formation of RuH(dmbd)Br(CO)2 by gas-phase oxidative addition of HBr to Ru(dmbd)(CO)2, dmbd: 2,3-dimethylbutadiene
functional: ωB97X-D3(BJ)
remark: the path may end in a higher isomer of the product
reaction entropy ΔSr (298 K, 1 bar): -156.0 J/(mol K)
ΔZPE_rxn: 11.8 kJ mol⁻¹

bimolecular gas-phase exchange SnH(CH3)3 + BH3 → SnH2(CH3)2 + BH2CH3
functional: ωB97X-D3(BJ)
reaction entropy ΔSr (298 K, 1 bar): 19.8 J/(mol K)
ΔZPE_rxn: 1.1 kJ mol⁻¹